DFT results

## amorphous Al2O3 with 7.2 OH per nm², Mo(C6H6)2 adsorbed on a full inhibitor layer of acetylacetone (enol) (bound by Hacac + OH* → C5H7O2* + H2O; 3.6 per nm²), 1.11 nm² cell
HSE06-D3(BJ)//r2SCAN+rVV10 results
remark: not checked against measurements; a structure isn't fully relaxed; one patch of a glass that a learned potential made; the slab has a lower form
energy of molecular adsorption, with negative values meaning bound: -0.70 eV